gaseous Hf(MeCp)2Me(OMe)⁻, doublet, anion of: methoxo(methyl)bis(methylcyclopentadienyl)hafnium by ωB97X-D3(BJ) (remark: more diffuse functions might bind the anion more; the ion is at best metastable) → highest Hirshfeld spin population on one methylcyclopentadienyl ligand 0.23, Hirshfeld spin population on the methyl ligand 0.04, Hirshfeld spin population on the methoxo ligand 0.05